DFT results

r2SCAN+rVV10 gives a full inhibitor layer of phenylphosphonic acid (bound by PhPO3H2 + OH* → PC6H6O3* + H2O) on amorphous SiO2 with 4.1×10¹⁴ OH/cm² (grafting density 3.4 molecules/nm², 1.45 nm² simulation cell) (remark: one patch of a glass that a learned potential made; the slab has a lower form) a top of the occupied states of the slab on the absolute (vacuum) energy scale of -6.05 eV and a LUMO energy of the slab relative to the vacuum level of -1.71 eV. r2SCAN+rVV10 predicts that the etch step (*Si)(*SiH)SiF2 → the surface without it + SiF2(g) (SiF2 leaving; once the site has reacted with 1 HF) on Si(110), with one H on each top Si atom (1.25 nm² cell) (remark: its k-points omit Γ, so the gap may be too wide) has a highest occupied level of the slab relative to the vacuum level before reaction of -5.50 eV, a slab conduction band minimum (CBM) including surface states, relative to vacuum, before reaction of -3.45 eV and a highest occupied eigenvalue of the reacted slab, referenced to the vacuum level, with no gas-phase products present of -5.33 eV. r2SCAN+rVV10 gives the etch step (*N)2(*NH)SiH + H2O(g) → (*N)2SiH(OH)···*NH2 (H2O adding across the Si-N back bond (to *NH)) on β-Si3N4(0001) with surface group densities of 6.0 nm⁻² for NH2 and 6.0 nm⁻² for NH (cell area 1.50 nm²) a highest occupied level of the slab relative to the vacuum level before reaction of -4.33 eV, a slab conduction band minimum (CBM) including surface states, relative to vacuum, before reaction of -0.53 eV and a change in outward dipole moment per cell from the initial surface to the transition state of -0.12 e Å. r2SCAN+rVV10 predicts that the etch step CH2F2(g) → CH2F (on 1 Mg and 1 O) + F (on 1 Mg) (CH2F2 breaking its C-F bond) on clean MgO(100) surface (cell area 1.41 nm²) has a highest occupied level of the slab relative to the vacuum level before reaction of -5.46 eV, a slab conduction band minimum (CBM) including surface states, relative to vacuum, before reaction of -1.39 eV and a change in outward dipole moment per cell from the initial surface to the transition state of -0.03 e Å. HSE06//r2SCAN+rVV10 predicts that hydroxylated monoclinic HfO2(001), with 7.6 bridging OH per nm², after replacing 1.9 OH per nm² by Cl (1.05 nm² cell) has an energy of the slab's highest occupied electronic state, with the vacuum level at zero of -7.72 eV and a CBM of the slab vs. vacuum of -2.10 eV. r2SCAN+rVV10 predicts that the reaction AlMe3 → AlMe2* + Me* (dissociative adsorption) on bare α-Al2O3(0001) (cell area 1.37 nm²) has a highest occupied level of the slab relative to the vacuum level before the reaction of -6.70 eV and a lowest unoccupied orbital energy of the unreacted slab on the vacuum scale of -1.34 eV. r2SCAN+rVV10 gives the etch step (*Ge)(*GeH)2GeH + HF(g) + H2O(g) → (*Ge)(*GeH)GeHF + *GeH2 + H2O(g) (HF breaking the Ge-Ge chain bond, with H2O as the proton's relay) on slab of Ge(110) whose top-layer atoms are each capped with one H (cell area 1.36 nm²) (remark: its k-points omit Γ, so the gap may be too wide) a highest occupied level of the slab relative to the vacuum level before reaction of -4.97 eV, a slab conduction band minimum (CBM) including surface states, relative to vacuum, before reaction of -2.84 eV and a highest occupied eigenvalue of the reacted slab, referenced to the vacuum level, with no gas-phase products present of -5.13 eV. r2SCAN+rVV10 predicts that the etch step (*Ge)(*GeH)(*Si)Si(OH) + H2O(g) → (*Ge)(*Si)Si(OH)2 + *GeH2 (H2O breaking the Si-Ge dimer bond) on Si0.5Ge0.5(100) with Si–OH and Ge–H on every dimer, alternating between the two sides of the row (Si site, nearest neighbors before the step: O 1.66 Å, Si 2.36 Å, Ge 2.40 Å, Ge 2.46 Å, bond broken: 2.46 Å, cell area: 1.22 nm²) (remark: its k-points omit Γ, so the gap may be too wide; one random arrangement of the alloy) has a highest occupied level of the slab relative to the vacuum level before reaction of -4.72 eV and a slab conduction band minimum (CBM) including surface states, relative to vacuum, before reaction of -3.24 eV.